Simulation summary

NpSi3 in P4/mmm, biaxial ε∥ = +2.4%, (001) plane by r2SCAN => volume 17.1 Å³ per atom